When a Ga dangling bond (backed by three As) with Si in place of the Ga near the interface of Al2O3 on In0.5Ga0.5As(110) (0.8 Å into the In0.5Ga0.5As from interface 2, lower (110) face of In0.5Ga0.5As against Al2O3) is calculated with DFT (r2SCAN) (remark: one site in one model; one charge is only metastable; the same calculation in HSE06 missed its lab check), the transition level above valence band of In0.5Ga0.5As (+2/+1) is -0.10 eV and the transition level above valence band of In0.5Ga0.5As (+1/0) is 0.32 eV.